Within the study of a defect in HSE06 (with r2SCAN+rVV10's lattice and size correction), the V_S defect in Bi2CdGeS6 (Pmn2_1) is found to have a depth of the deepest anion vacancy level from the nearest band edge (HSE06) of 1.13 eV.